First-principles data

At the PBE0-D3(BJ)//ωB97X-D3(BJ) level, the gas-phase dissociative electron attachment e⁻ + Sn(OMe) → Sn⁻ + OCH3 (remark: not checked against measurements) shows a thermochemical threshold energy at 0 K of 1.74 eV.
According to B2GP-PLYP-D3(BJ)//ωB97X-D3(BJ), the gas-phase dissociative ionization e⁻ + SbH2(vinyl) → SbH2⁺ + C2H3 + 2 e⁻ (remark: not checked against measurements) has a thermochemical threshold energy at 0 K of 11.34 eV.
At the r²SCAN-D4//ωB97X-D3(BJ) level, the RuF₂⁺ + O + 2e⁻ channel in electron ionization of gaseous RuOF₂ (remark: not checked against measurements) shows a thermochemical threshold energy at 0 K of 14.68 eV.
According to CCSD(T)//ωB97X-D3(BJ), the gas-phase DEA reaction SiF₂Br₂ + e⁻ → SiFBr₂⁻ + F (remark: not checked against measurements) has a thermochemical threshold energy at 0 K of 3.71 eV.
At the CCSD(T)//ωB97X-D3(BJ) level, the ZrH₂Cl + Cl⁺ + 2e⁻ channel in the electron ionization of gas-phase ZrH₂Cl₂ (remark: not checked against measurements; a structure keeps a stray imaginary mode) shows a thermochemical threshold energy at 0 K of 18.12 eV.
According to ωB97M-V//ωB97X-D3(BJ), the gas-phase dissociative electron attachment e⁻ + CoCp(CNMe) → CoCp⁻ + CNMe (CNMe: methyl isocyanide) (remark: not checked against measurements; a structure keeps a stray imaginary mode) has a thermochemical threshold energy at 0 K of 1.18 eV.
At the PBE0-D3(BJ)//ωB97X-D3(BJ) level, the gas-phase dissociative electron attachment e⁻ + Ta(NtBu)(NEtMe) → Ta(NtBu)⁻ + NEtMe (remark: not checked against measurements) shows a thermochemical threshold energy at 0 K of 3.13 eV.
At the ωB97M-V//ωB97X-D3(BJ) level, Pt(O₂CH)(g) + e⁻ → Pt(g) + O₂CH⁻(g) (remark: not checked against measurements; a ground state's spin is unsure) shows a thermochemical threshold energy at 0 K of -0.37 eV.
At the r²SCAN-D4//ωB97X-D3(BJ) level, the SnBr⁺ + Cl + 2e⁻ channel in electron ionization of gaseous SnClBr (remark: not checked against measurements) shows a thermochemical threshold energy at 0 K of 11.09 eV.
At the PBE0-D3(BJ)//ωB97X-D3(BJ) level, the gas-phase dissociative electron attachment e⁻ + GeHMe2 → GeMe2⁻ + H (remark: not checked against measurements) shows a thermochemical threshold energy at 0 K of 1.73 eV.
According to PBE0-D3(BJ)//ωB97X-D3(BJ), electron-impact ion-pair formation from gas-phase Ag(PF₃) giving Ag⁺ + PF₃⁻ (remark: not checked against measurements) has a thermochemical threshold energy at 0 K of 7.96 eV.
At the B2GP-PLYP-D3(BJ)//ωB97X-D3(BJ) level, the gas-phase ion-pair formation e⁻ + Sc(MeCp)3 → Sc(MeCp)2⁺ + MeCp⁻ + e⁻ (remark: not checked against measurements) shows a thermochemical threshold energy at 0 K of 6.49 eV.